Computed values

r²SCAN run on tetragonal AlRh₄Mg₂Ge [P4/mmm] finished: plasma energy (a) = 4.8 eV, plasma energy (c) = 4.5 eV